Computed values

With SOGGA11, we obtain for PtPd₃Ge₄ (Pm) a near-Fermi-level density of states (DOS, window half-width ≈ 0.2 eV) of 0.271 states/eV per atom. With HSE12s, we obtain for TiOsFeAl (F-43m) (under biaxial strain of +3.6% in the (001) plane) a near-Fermi-level density of states (DOS, window half-width ≈ 0.2 eV) of 0.209 states/eV per atom, a spin polarisation of the electronic states near the Fermi level of 94.17 % and a largest local spin magnetic moment μ_spin of 3.362 Bohr magnetons. Calculations on RhNi3Cu4 (I4/mmm) with PBEsol+SOC yield a near-Fermi-level density of states (DOS, window half-width ≈ 0.2 eV) of 1.413 states/eV per atom, a largest local spin magnetic moment μ_spin of 0.427 Bohr magnetons and a maximum on-site orbital magnetic moment (absolute value) of 0.046 Bohr magnetons. Calculations on copper antimony ditelluride (Cmmm) with WC yield a near-Fermi-level density of states (DOS, window half-width ≈ 0.2 eV) of 0.499 states/eV per atom. Calculations on Sc3Hf2N4 (R-3m) with r²SCAN yield a near-Fermi-level density of states (DOS, window half-width ≈ 0.2 eV) of 0.316 states/eV per atom. With TASK, we obtain for 3R-niobium disulfide (uniaxial [11-20] strain of +1%) (remark: doubtful: the average over energy may be far from the value at the Fermi level itself, and can even change the other way) a near-Fermi-level density of states (DOS, window half-width ≈ 0.2 eV) of 0.900 states/eV per atom. Calculations on Y₃RuSn₃Ge₂ (P-62m) with r²SCAN+SOC yield a near-Fermi-level density of states (DOS, window half-width ≈ 0.2 eV) of 0.510 states/eV per atom. Calculations on MnZn (P4/mmm) (with the lattice vectors of MnAl) with GGA-PBEsol yield a near-Fermi-level density of states (DOS, window half-width ≈ 0.2 eV) of 0.698 states/eV per atom, a mean magnitude of the group velocity on the Fermi surface of 3.703 10⁵ m/s, a spin polarisation of the electronic states near the Fermi level of -44.28 %, a shear modulus (VRH average) of 52.11 GPa, a modulus of elasticity (Hill average) of 136.1 GPa and an elastic stiffness c11 of 177.0 GPa. With GGA-PBEsol, we obtain for Cu₂Ni₃Sn₂ (Cm) (strained +4.5% in shear between [100] and [010]) a near-Fermi-level density of states (DOS, window half-width ≈ 0.2 eV) of 0.632 states/eV per atom, a total energy per atom referenced to zero strain of 2.307 meV per atom and a shear component of the stress tensor of 1.129 GPa. With LDA, we obtain for Lu₄AuCu₂Ga (R-3m) (with the lattice vectors of Sc₄AuCu₂Ga) a near-Fermi-level density of states (DOS, window half-width ≈ 0.2 eV) of 0.611 states/eV per atom. Calculations on Ni₃Cu₂Ga (Cmmm) with r²SCAN yield a near-Fermi-level density of states (DOS, window half-width ≈ 0.2 eV) of 0.536 states/eV per atom. Calculations on Ta2Cu2C (R-3m) with LDA yield a near-Fermi-level density of states (DOS, window half-width ≈ 0.2 eV) of 0.354 states/eV per atom. With GFN1-xTB (tight binding), we obtain for TiPt₂S₂Se₄ (P-3m1) (remark: doubtful: it relaxed to a cell whose proportions differ from the given one's by over 8%) a near-Fermi-level density of states (DOS, window half-width ≈ 0.2 eV) of 1.173 states/eV per atom. With r²SCAN-L, we obtain for LiScPdNi (F-43m) (on the lattice of MgScPdNi) a near-Fermi-level density of states (DOS, window half-width ≈ 0.2 eV) of 0.534 states/eV per atom, a mean magnitude of the group velocity on the Fermi surface of 4.697 10⁵ m/s and a largest local spin magnetic moment μ_spin of 0.013 Bohr magnetons. With LDA, we obtain for CaAg₂GeS₄ (I-42m) (uniaxial [001] strain of -0.5%) a near-Fermi-level density of states (DOS, window half-width ≈ 0.2 eV) of 0.012 states/eV per atom. With GGA-PBEsol, we obtain for Zr₄N₃ (R3m) (under biaxial strain of -0.8% in the (0001) plane) (remark: doubtful: the average over energy may be far from the value at the Fermi level itself, and can even change the other way) a near-Fermi-level density of states (DOS, window half-width ≈ 0.2 eV) of 0.602 states/eV per atom. Calculations on WMoIrCu (Pmm2) (at 5 GPa) with r²SCAN yield a near-Fermi-level density of states (DOS, window half-width ≈ 0.2 eV) of 0.626 states/eV per atom and a mean magnitude of the group velocity on the Fermi surface of 4.357 10⁵ m/s. Calculations on HfTa₃W₄ (P4/mmm) with r²SCAN yield a near-Fermi-level density of states (DOS, window half-width ≈ 0.2 eV) of 0.918 states/eV per atom. With optB88-vdW, we obtain for Lu5BiTe4 (Immm) (on the lattice of Lu5BiSe4) (remark: doubtful) a near-Fermi-level density of states (DOS, window half-width ≈ 0.2 eV) of 0.388 states/eV per atom. Calculations on Pb₃Bi₄ (P-43m) (at 2 GPa) with GGA-PBEsol yield a near-Fermi-level density of states (DOS, window half-width ≈ 0.2 eV) of 0.485 states/eV per atom. With SOGGA, we obtain for BaSrHg2Sb2 (P-3m1) (at 4 GPa) a near-Fermi-level density of states (DOS, window half-width ≈ 0.2 eV) of 0.347 states/eV per atom. Calculations on Co4Ni3Cu (P2/m) (+2% uniaxial strain along [010], other dimensions held) with GGA-PBEsol yield a near-Fermi-level density of states (DOS, window half-width ≈ 0.2 eV) of 1.105 states/eV per atom, a spin polarisation of the electronic states near the Fermi level of -70.87 %, a largest local spin magnetic moment μ_spin of 1.701 Bohr magnetons, a total energy per atom referenced to zero strain of 5.227 meV per atom and a uniaxial stress (+ tensile, − compressive) of 7.622 GPa. Calculations on CuCdF₅ (C2/m) with MS1 yield a near-Fermi-level density of states (DOS, window half-width ≈ 0.2 eV) of 0.117 states/eV per atom, a spin polarisation of the electronic states near the Fermi level of 13.76 % and a largest local spin magnetic moment μ_spin of 1.203 Bohr magnetons. Calculations on Zr₄InBi (Cmmm) (under biaxial strain of +3% in the (100) plane) with MVS yield a near-Fermi-level density of states (DOS, window half-width ≈ 0.2 eV) of 0.569 states/eV per atom. With r²SCAN, we obtain for AuCu₃ (I4/mmm) (+4.5% strain along [001], no Poisson relaxation) a near-Fermi-level density of states (DOS, window half-width ≈ 0.2 eV) of 0.276 states/eV per atom, a mean magnitude of the group velocity on the Fermi surface of 10.86 10⁵ m/s and a uniaxial stress (+ tensile, − compressive) of 7.802 GPa. With r²SCAN, we obtain for RhCo₅ (C2/m) a near-Fermi-level density of states (DOS, window half-width ≈ 0.2 eV) of 0.848 states/eV per atom, a spin polarisation of the electronic states near the Fermi level of -67.74 % and a largest local spin magnetic moment μ_spin of 1.954 Bohr magnetons. With MS1, we obtain for niobium (strained +3.6% in shear between [110] and [001]) a near-Fermi-level density of states (DOS, window half-width ≈ 0.2 eV) of 1.516 states/eV per atom and a mean magnitude of the group velocity on the Fermi surface of 5.620 10⁵ m/s. Calculations on cupric oxide (Cmce) (strained +2.25% in shear between [010] and [100]) with r²SCAN+rVV10 yield a near-Fermi-level density of states (DOS, window half-width ≈ 0.2 eV) of 0.647 states/eV per atom, a total energy per atom referenced to zero strain of 0.358 meV per atom and a shear component of the stress tensor of 0.432 GPa. With GGA-PBEsol, we obtain for δ-tungsten mononitride (strained +6.75% in shear between [0001] and [1-100]) a near-Fermi-level density of states (DOS, window half-width ≈ 0.2 eV) of 0.528 states/eV per atom, a mean magnitude of the group velocity on the Fermi surface of 6.547 10⁵ m/s, a total energy per atom referenced to zero strain of 16.51 meV per atom and a shear component of the stress tensor of 7.409 GPa. With optB88-vdW, we obtain for Sr2Ti2Sb2OF2 (I4/mmm) (+1% biaxial strain in the (001) plane) a near-Fermi-level density of states (DOS, window half-width ≈ 0.2 eV) of 0.440 states/eV per atom, a total energy per atom referenced to zero strain of 1.906 meV per atom and an average in-plane stress (tensile positive) of 1.488 GPa. With PBEsol+SOC, we obtain for SrFe₂Se₆ (P-31m) (at 1.5 GPa) (remark: doubtful: the cells may differ in a second way, such as a distortion that only some of them made, so their differences needn't come from the stated change) a near-Fermi-level density of states (DOS, window half-width ≈ 0.2 eV) of 0.632 states/eV per atom, a largest local spin magnetic moment μ_spin of 0.878 Bohr magnetons and a maximum on-site orbital magnetic moment (absolute value) of 0.063 Bohr magnetons. Calculations on La₄InSnGe₄ (P4/m) with WC (remark: doubtful) yield a near-Fermi-level density of states (DOS, window half-width ≈ 0.2 eV) of 0.478 states/eV per atom.